First-principles data

Compound  System  Method  Remark  Stable charge with the Fermi level at the VBM of 4H-SiC [e]  Stable charge with the Fermi level at the CBM of 4H-SiC [e]
C vacancy near the SiO2/4H-SiC(0001) and (000-1) interfaces  depth 3.1 Å in 4H-SiC from interface 2, C-face (000-1) 4H-SiC/SiO2, 4-fold Si-coordinated site  TASK  one site in one model; shallow levels aren't counted; the carrier is trapped on other atoms nearby  2  -2